Computed values

DFT (r2SCAN) run on orthorhombic TaNbPt4 in Cmmm finished: theoretical band gap = 0.0 eV